r²SCAN predicts that IrCu2 (C2/m, #12) has an enthalpy of formation of 0.0 eV/atom.
r²SCAN predicts that Sr2LaF7 (P3m1, #156) has an energy separation to the next conduction band of 0.00 eV, a hole effective mass of 6.8 m_0, a density of states effective mass of holes of 23 m_0, an effective valence band density of states (300 K) of 2.7e+21 per cm³ and a VB1–VB2 splitting of 0.18 eV.